{"formula": "anatase-type TiO2 with a clean exposed (101) plane", "case": "ordered monolayer of the carboxylic acid C12H22O2 (R-COOH → RCOO* + H*, R = undec-10-enyl, H* on a surface anion), 2.58 molecules/nm², 1 per cell", "xc": "optB88-vdW on rev-vdW-DF2 geometries", "remark": "not checked against measurements", "reaction energy per molecule (from the uncoated surface and the gas, negative if favourable) [eV]": -2.48}
{"formula": "bare W(110) surface", "case": "ordered monolayer of the carboxylic acid C13H23F3O2 (R-COOH → RCOO* + ½ H2, R = 12,12,12-trifluorododecyl), 3.54 molecules/nm², 1 per cell", "xc": "optB88-vdW on rev-vdW-DF2 geometries", "remark": "not checked against measurements; a carboxylate has bent over, and binds through its carbon too", "reaction energy per molecule (from the uncoated surface and the gas, negative if favourable) [eV]": -3.71}
{"formula": "bare Pt(111) surface", "case": "ordered monolayer of the alcohol C4H10O (R-OH → RO* + ½ H2, R = butyl), 3.75 molecules/nm², 1 per cell", "xc": "rev-vdW-DF2", "remark": "not checked against measurements", "reaction energy per molecule (from the uncoated surface and the gas, negative if favourable) [eV]": 0.05, "reaction energy per area (from the uncoated surface and the gas, negative if favourable) [eV/nm²]": 0.2, "work function of the uncoated surface [eV]": 5.98}
{"formula": "bare Ta(110) surface", "case": "ordered monolayer of the phosphonic acid C11H26NO3P (R-PO(OH)2 → RPO3H* + ½ H2, R = 11-aminoundecyl), 5.21 molecules/nm², 2 per cell", "xc": "BEEF-vdW on rev-vdW-DF2 geometries", "remark": "not checked against measurements", "reaction energy per molecule (from the uncoated surface and the gas, negative if favourable) [eV]": -3.10, "work function of the uncoated surface [eV]": 5.01}
{"formula": "H-terminated Ge(100)-(2×1) (one H per dimer atom)", "case": "ordered monolayer of the alkene C8H3F5 (Ge-H* + R-CH=CH2 → Ge-CH2CH2R*, R = pentafluorophenyl), 3.13 molecules/nm², 2 per cell", "xc": "optB88-vdW on rev-vdW-DF2 geometries", "remark": "not checked against measurements", "reaction energy per molecule (from the uncoated surface and the gas, negative if favourable) [eV]": -1.78}
{"formula": "clean ZrN(100) surface", "case": "ordered monolayer of the phosphonic acid C4H11O3P (R-PO(OH)2 → RPO3H* + ½ H2, R = butyl), 4.77 molecules/nm², 1 per cell", "xc": "optB88-vdW on rev-vdW-DF2 geometries", "remark": "not checked against measurements", "reaction energy per molecule (from the uncoated surface and the gas, negative if favourable) [eV]": -4.50}
{"formula": "bare wurtzite ZnO(10-10)", "case": "ordered monolayer of the carboxylic acid C12H24O2 (R-COOH → RCOO* + H*, R = undecyl, H* on a surface anion), 4.47 molecules per nm², 3 per cell", "xc": "BEEF-vdW on rev-vdW-DF2 geometries", "remark": "not checked against measurements", "reaction energy per molecule (from the uncoated surface and the gas, negative if favourable) [eV]": -2.56}
{"formula": "bare hexagonal La2O3(0001)", "case": "ordered monolayer of the thiol C4H10S (R-SH → RS* + H*, R = butyl, H* on a surface anion), 4.99 molecules per nm², 2 per cell", "xc": "r2SCAN+rVV10 on rev-vdW-DF2 geometries", "remark": "not checked against measurements; includes a rearrangement of the surface", "reaction energy per molecule (from the uncoated surface and the gas, negative if favourable) [eV]": -1.42}
{"formula": "clean rutile SnO2(110) slab", "case": "ordered monolayer of the phosphonic acid C4H11O3P (R-PO(OH)2 → RPO3H* + H*, R = butyl, H* on a surface anion), 2.33 molecules/nm², 1 per cell", "xc": "optB88-vdW on rev-vdW-DF2 geometries", "remark": "not checked against measurements; sensitive to the slab's thickness; protons moved, so the layer isn't quite the equation's product", "reaction energy per molecule (from the uncoated surface and the gas, negative if favourable) [eV]": -4.23}
{"formula": "bare TiN(100)", "case": "ordered monolayer of the alcohol C4H10O (R-OH → RO* + ½ H2, R = butyl), 3.2 molecules per nm², 2 per cell", "xc": "rev-vdW-DF2", "remark": "not checked against measurements", "reaction energy per molecule (from the uncoated surface and the gas, negative if favourable) [eV]": -1.61, "reaction energy per area (from the uncoated surface and the gas, negative if favourable) [eV/nm²]": -5.2, "work function of the uncoated surface [eV]": 3.18}
{"formula": "bare Ir(111) surface", "case": "ordered monolayer of the sulfonic acid C8H18O3S (R-SO3H → RSO3* + ½ H2, R = octyl), 5.24 molecules/nm², 1 per cell", "xc": "optB88-vdW on rev-vdW-DF2 geometries", "remark": "not checked against measurements; a thicker slab probably binds a little more strongly", "reaction energy per molecule (from the uncoated surface and the gas, negative if favourable) [eV]": -1.73}
{"formula": "bare Au(111) surface", "case": "ordered monolayer of the alkyne C8H6 (R-C≡CH → RCC* + ½ H2, R = phenyl), 4.58 molecules/nm², 2 per cell", "xc": "r2SCAN+rVV10 on rev-vdW-DF2 geometries", "remark": "not checked against measurements; without the herringbone reconstruction", "reaction energy per molecule (from the uncoated surface and the gas, negative if favourable) [eV]": -0.34, "work function of the uncoated surface [eV]": 5.29}
{"formula": "bare Ti(0001) surface", "case": "ordered monolayer of the thiol C4H10S (R-SH → RS* + ½ H2, R = butyl), 5.39 molecules/nm², 2 per cell", "xc": "r2SCAN+rVV10 on rev-vdW-DF2 geometries", "remark": "not checked against measurements; r2SCAN+rVV10's magnetism here may be an artefact; without spin, though the layer may be magnetic", "reaction energy per molecule (from the uncoated surface and the gas, negative if favourable) [eV]": -3.28}
{"formula": "bare NiAl(110)", "case": "ordered monolayer of the carboxylic acid C12H25NO2 (R-COOH → RCOO* + ½ H2, R = 11-aminoundecyl), 4.33 molecules per nm², 1 per cell", "xc": "rev-vdW-DF2", "remark": "not checked against measurements", "reaction energy per molecule (from the uncoated surface and the gas, negative if favourable) [eV]": -2.51, "reaction energy per area (from the uncoated surface and the gas, negative if favourable) [eV/nm²]": -10.9, "work function of the uncoated surface [eV]": 4.90}
{"formula": "clean Cu2O(111) surface", "case": "ordered monolayer of the carboxylic acid C8H8O2 (R-COOH → RCOO* + H*, R = benzyl, H* on a surface anion), 4.84 molecules/nm², 3 per cell", "xc": "optB88-vdW on rev-vdW-DF2 geometries", "remark": "not checked against measurements; a non-stoichiometric surface may be more stable; not every molecule is bonded to the surface; protons moved, so the layer isn't quite the equation's product; includes a rearrangement of the surface", "reaction energy per molecule (from the uncoated surface and the gas, negative if favourable) [eV]": -1.92}
{"formula": "pristine α-Al2O3(1-102)", "case": "ordered monolayer of the thiol C10H5F17S (R-SH → RS* + H*, R = 1H,1H,2H,2H-perfluorodecyl, H* on a surface anion), 2.05 molecules/nm², 1 per cell", "xc": "optB88-vdW on rev-vdW-DF2 geometries", "remark": "not checked against measurements", "reaction energy per molecule (from the uncoated surface and the gas, negative if favourable) [eV]": -2.74}